Simulation summary

| Formula | Symmetry | Case | Method | Remark | Result |
|---|---|---|---|---|---|
| bare GaSb(110) | - | etch step *GaBr + HBr(g) → *GaBr-Br + H (on 1 Sb), where Br is shared with Ga (HBr splitting its H-Br bond; once the site has reacted with 1 HBr), 1.58 nm² cell | r2SCAN+rVV10 | the molecule first splits at other atoms; the saddle covers only a later part of the step | Ga-Br distance at the transition state (a bond that the reaction forms) 3.06 Å; Br-H distance at the transition state (a bond that the reaction breaks) 3.28 Å |
| amorphous indium-gallium oxide (1:5 In:Ga) | - | O atom (of a hydroxyl; neighbours Ga at 1.89 Å (which has 4 O), Ga at 2.00 Å (5 O); H at 0.967 Å; 0.97 Å from the defect) at interstitial H (charge +1; as a hydroxyl; nearest metals Ga at 2.5 Å, Ga at 2.5 Å, Ga at 2.7 Å, Ga at 2.8 Å and Ga at 3.1 Å) | r2SCAN with half a core hole | such values missed their lab check; a learned potential made the glass | shift of the onset of the O K-edge absorption (relative to the same atom without the defect) 1.79 eV; shift of the centroid of the O K-edge absorption (relative to the same atom without the defect) 1.16 eV |
| β-ZrF₄(100) with one ZrF₄ adunit | - | reaction Zr* + 4 F* + 4 H2O(g) → Zr(OH)4(g) + 4 HF(g) at the added Zr atom (originally bonded to 6 F), 1.54 nm² cell | RPBE//r2SCAN+rVV10 | r2SCAN+rVV10 missed its lab check on which materials etch | overall reaction energy per atom removed 2.29 eV |
| gas-phase silylation reaction IrCl(CO)₃ + SiHCl₃ → Ir(SiCl₃)(CO)₃ + HCl | - | - | ωB97M-V//ωB97X-D3(BJ) | not checked against measurements | transition-state enthalpy at 298 K (relative to the separated reactants, singlet path, step 1 of 2) 37.9 kJ/mol |
| clean InAs(001)-β2(2×4) | - | reaction GaCl3(g) → GaCl2* + Cl* (dissociative adsorption; GaCl2 goes to the As atom and Cl to the In atom) at a threefold atom at the trench's edge and the dimer atom that it bears (bare In and bare As), 2.96 nm² cell | r2SCAN+rVV10 | - | Ga-As distance at the transition state (a bond that the reaction forms) 2.45 Å; Cl-In distance at the transition state (a bond that the reaction forms) 2.41 Å; Ga-Cl distance at the transition state (a bond that the reaction breaks) 3.39 Å; lower bound on the transition state's imaginary frequency 43 cm-1 |
| SiO₂ (amorphous, ordinary density, from bond switching) | - | reaction Si-O + HBr → Si-Br + H-O of one molecule with one Si-O bond, at one 1.62 Å bond picked for a low transition state, with the attacked Si bonded to 4 O, and the leaving O to 2 Si at an angle of 122° to the bond | r2SCAN on r2SCAN+rVV10 geometries | barely checked against measurements; the glass is a bond-switching model; probably about 0.2 eV too low, to judge by coupled cluster on molecules; the attacked bond doesn't fully break | transition-state energy (relative to the free gas and the empty glass) 0.94 eV; activation barrier (from the molecule's lowest state beside the bond) 0.44 eV |
| rock salt-type Al₀.₇₅Sc₀.₂₅N:Zn,Hf (8.33% Zn, 8.33% Hf, relative to all cations) | - | stress-free, one quasi-random Al28Sc12Hf4Zn4N48 cell | r2SCAN+rVV10 | - | volume per cation site 19.11 Å³ |
| GaN (P63mc) with Ti on 6.25% of the Ga sites (2.7×10²¹ cm⁻³) | - | periodic array of neutral dopants, at the undoped r2SCAN lattice, site symmetry m, no spin-orbit coupling | LAK on r2SCAN geometries | not checked against measurements; another form is close in energy, and other methods may prefer it; dopant states pin the Fermi level, so the carrier count is an estimate | mean energy of the lowest majority-spin Ti d level in the conduction band (above the valence band edge) 3.21 eV; bottom of the lowest majority-spin Ti d level in the conduction band (above the valence band edge) 3.10 eV; top of the lowest majority-spin Ti d level in the conduction band (above the valence band edge) 3.43 eV; filling of the lowest majority-spin Ti d level in the conduction band 95 %; share on Ti of the lowest majority-spin Ti d level in the conduction band 84 % |
| TaN | P-6m2 | WC-type structure, in compression along [0001], other stresses relaxed | DFT (r2SCAN) | past the first instability in r2SCAN | strain energy (at 20% compressive strain) 1651.4 meV/atom |
| hydroxyl-terminated α-Al₂O₃(0001) (15.3 μ-OH/nm²) | - | gain peak (mostly the O-C stretch of CH3 bonded to O) in the infrared difference spectrum (after less before, reacting groups only, field normal to the surface, 20 cm-1 line width) of the step O-H* + SiPh(OMe)3 → O-SiPh(OMe)2* + MeOH, 1.4 nm² cell | r2SCAN+rVV10 | such values missed their lab check in r2SCAN+rVV10; the product may have lower forms | harmonic wavenumber 1103 cm-1 |
| monoclinic hafnium oxide | - | Ti-for-Hf substitution complexed with a C-for-O substitution, charge -2, on the O site with 4 Hf at 2.14 to 2.25 Å | DFT (r2SCAN) | such values missed their lab check | initial-state O 1s binding-energy shift from the perfect crystal (one atom 2.3 Å from the defect's centre, the lower in value of 2 sorts there) -0.51 eV; initial-state O 1s binding-energy shift from the perfect crystal (one atom 2.3 Å from the defect's centre, the higher in value of 2 sorts there) -0.41 eV; initial-state O 1s binding-energy shift from the perfect crystal (one atom 2.4 Å from the defect's centre) -0.79 eV; initial-state O 1s binding-energy shift from the perfect crystal (one atom 2.6 Å from the defect's centre) -0.46 eV; initial-state O 1s binding-energy shift from the perfect crystal (one atom 2.8 Å from the defect's centre) -0.58 eV; initial-state O 1s binding-energy shift from the perfect crystal (one atom 3.2 Å from the defect's centre, the lower in value of 2 sorts there) -0.65 eV |
| tantalum hemicarbide (Ta₂C) | P3̄m1, no. 164 | bound N–vacancy pair, with the vacancy on the Ta site,, N next to 5 Ta and 1 C, host C displaced off the lattice sites | PBEsol on rescaled r2SCAN geometries | not checked against measurements | binding energy of interstitial N to the vacancy (positive if they attract, without zero-point energy) 1.15 eV; binding energy of interstitial N to the vacancy (positive if they attract, with zero-point energy from r2SCAN) 1.15 eV |
| V-substituted SiGe (F-43m, 1.56% V occupancy on the Si site, 3.7×10²⁰ cm⁻³) | - | ordered alloy, periodic array of neutral dopants, at the undoped r2SCAN lattice, no spin-orbit coupling | DFT (r2SCAN) | not checked against measurements | dopant scattering potential for holes (rms matrix element times cell volume, between states 0.49 Å⁻¹ apart and 0.26 eV from the band edge) 45 eV Å³ |
| reaction 5/3 AlH3(N(CH3)3)(g) + WCl5(g) → W(s) + 5/3 AlCl3(g) + 5/3 N(CH3)3(g) + 5/2 H2(g) | - | - | RPBE//rev-vdW-DF2 | this method missed its lab check, putting depositions too far uphill | electronic reaction energy -4.63 eV; reaction free energy with each gas at 1 bar (200 °C) -6.60 eV; reaction free energy with each gas at 1 bar (300 °C) -6.97 eV; reaction free energy with each gas at 1 bar (400 °C) -7.36 eV |
| hafnium carbide (HfC) | Fm3̄m, no. 225 | Rh in solid solution, rich limits set by the pure elements or spontaneous vacancies, ignoring other compounds | RPBE on r2SCAN geometries | the same calculation in r2SCAN missed its lab check | equilibrium activation energy of diffusion by C vacancies, from its most stable site (Hf-rich) 2.73 eV; equilibrium activation energy of diffusion by C vacancies, from its most stable site (C-rich) 6.09 eV |
| amorphous In-Ga oxide (In:Ga = 2:1) | - | O atom (bonded to 2 In and 2 Ga at 1.84 to 2.43 Å), defect-free, quenched sample 4 | r2SCAN with semicore states | such values missed their lab check; a learned potential made the glass | quadrupole coupling C_Q of ¹⁷O 2.91 MHz |